compound & case & theory & remark & result \\
\hline
aqueous-phase conversion of [Ta(O2)(OH)4(H2O)]⁻ to [Ta(O2)(OH)5]²⁻ with release of H⁺ & ligand, in any protonation state: peroxide & DLPNO-CCSD(T)/CBS//B3LYP-D4 plus ωB97M-V/SMD solvation with no outer waters and a literature proton hydration energy & the same calculation in ωB97M-V/SMD missed its lab check; the method's mean absolute error on like measurements is 4.4 log units & pK_a at 25 °C 10.7 \\
acid dissociation [La(OH)3(H2O)5] ⇌ [La(OH)4(H2O)2]⁻ + H⁺ + 2 H2O in water & - & r²SCAN-D4/SMD//B3LYP-D4 with 12 explicit outer waters & the same calculation in ωB97M-V/SMD missed its lab check; the method's mean absolute error on like measurements is 2.6 log units & pK_a at 25 °C 12.3 \\
aqueous equilibrium [Ti(H2O)7]⁴⁺ ⇌ [Ti(OH)(H2O)5]³⁺ + H2O + H⁺ & - & PBE0-D3(BJ)/SMD//B3LYP-D4 with 12 explicit outer waters & the same calculation in ωB97M-V/SMD missed its lab check; the method's mean absolute error on like measurements is 2.2 log units & pK_a at 25 °C -16.5 \\
the aqueous equilibrium [Ru(C3H4N2)(H2O)5]²⁺ ⇌ [Ru(C3H4N2)(OH)(H2O)4]⁺ + H⁺ & ligand, in any protonation state: pyrazole & DLPNO-CCSD(T)/CBS//B3LYP-D4 plus ωB97M-V/SMD solvation with no outer waters and a literature proton hydration energy & the same calculation in ωB97M-V/SMD missed its lab check; the method's mean absolute error on like measurements is 4.4 log units & pK_a at 25 °C 9.9 \\
reaction [Si(C2H4NO2)2(OH)2] + H2O ⇌ [Si(C2H4NO2)2(OH)3]⁻ + H⁺ in aqueous solution & ligand, in any protonation state: glycinate & r²SCAN-D4/SMD//B3LYP-D4 with 12 explicit outer waters & the same calculation in ωB97M-V/SMD missed its lab check; the method's mean absolute error on like measurements is 2.6 log units & pK_a at 25 °C 11.9 \\
formation of the [NbO(OH)4(H2O)]⁻ anion by H⁺ release from aqueous [NbO(OH)3(H2O)2] & - & ωB97M-V/C-PCM//B3LYP-D4 with no outer waters and a literature proton hydration energy & the same calculation in ωB97M-V/SMD missed its lab check & pK_a at 25 °C 6.7 \\
H⁺ release from [Ni(H2O)6]³⁺ to form [Ni(OH)(H2O)5]²⁺ in aqueous solution & - & r²SCAN-D4/SMD//B3LYP-D4 with 12 explicit outer waters & the same calculation in ωB97M-V/SMD missed its lab check; the method's mean absolute error on like measurements is 2.6 log units; a ligand is largely a radical, so the oxidation state is only formal & pK_a at 25 °C 4.0 \\
acid-base equilibrium Zn(CH2N5)(H2O)5⁺ = Zn(CH2N5)(OH)(H2O)2⁰ + 2 H2O + H⁺ in aqueous medium & ligand, in any protonation state: 5-aminotetrazolate & r²SCAN-D4/SMD//B3LYP-D4 with 12 explicit outer waters & the same calculation in ωB97M-V/SMD missed its lab check; the method's mean absolute error on like measurements is 2.6 log units & pK_a at 25 °C 6.2 \\
formation of the [Ru(HO2)(OH)4(H2O)]⁻ anion by H⁺ release from aqueous [Ru(HO2)(OH)3(H2O)2] & ligand, in any protonation state: peroxide & PBE0-D3(BJ)/SMD//B3LYP-D4 with no outer waters and a literature proton hydration energy & the same calculation in ωB97M-V/SMD missed its lab check; the method's mean absolute error on like measurements is 4.1 log units & pK_a at 25 °C 7.8 \\
aqueous-phase reaction CH2O2 = CHO2⁻ + H⁺ & ligand, in any protonation state: formate & PBE0-D3(BJ)/SMD//B3LYP-D4 with 12 explicit outer waters & the method's mean absolute error on like measurements is 1.6 log units & pK_a at 25 °C 0.9 \\
deprotonation of [VF(H2O)5]²⁺ in water to give [VF(OH)(H2O)4]⁺ and H⁺ & - & LC-ωPBE-D3(BJ)/SMD//B3LYP-D4 with no outer waters and a literature proton hydration energy & the same calculation in ωB97M-V/SMD missed its lab check; the method's mean absolute error on like measurements is 4.1 log units & pK_a at 25 °C 0.1 \\
aqueous equilibrium [Zr(OH)(H2O)6]³⁺ + H2O ⇌ [Zr(OH)2(H2O)6]²⁺ + H⁺ & - & LC-ωPBE-D3(BJ)/SMD//B3LYP-D4 with no outer waters and a literature proton hydration energy & the same calculation in ωB97M-V/SMD missed its lab check; the method's mean absolute error on like measurements is 4.1 log units & pK_a at 25 °C -0.8 \\
acid dissociation [Ti(OH)4(H2O)2] ⇌ [TiO(OH)3]⁻ + H⁺ + 2 H2O in water & - & ωB97M-V/SMD//B3LYP-D4 with no outer waters and a literature proton hydration energy & this method missed its lab check; the method's mean absolute error on like measurements is 4.1 log units & pK_a at 25 °C 1.6; ΔG°_rxn(25 °C) 9.2 kJ/mol \\
aqueous-phase reaction C3H4N2 = C3H3N2⁻ + H⁺ & ligand, in any protonation state: imidazole & ωB97M-V/SMD//B3LYP-D4 with no outer waters and a literature proton hydration energy & this method missed its lab check; the method's mean absolute error on like measurements is 3.0 log units & pK_a at 25 °C 16.7; ΔG°_rxn(25 °C) 95.4 kJ/mol \\
reaction [Ge(C4H4O6)(OH)2(H2O)] + H2O ⇌ [Ge(C4H4O6)(OH)3(H2O)]⁻ + H⁺ in aqueous solution & ligand, in any protonation state: L-tartrate & PBE0-D3(BJ)/SMD//B3LYP-D4 with 12 explicit outer waters & the same calculation in ωB97M-V/SMD missed its lab check; the method's mean absolute error on like measurements is 2.2 log units & pK_a at 25 °C 0.8 \\
aqueous-phase conversion of [TaCl2(OH)4]⁻ to [TaOCl2(OH)3]²⁻ with release of H⁺ & - & PBE0-D3(BJ)/SMD//B3LYP-D4 with 12 explicit outer waters & the same calculation in ωB97M-V/SMD missed its lab check; the method's mean absolute error on like measurements is 2.2 log units & pK_a at 25 °C 1.9 \\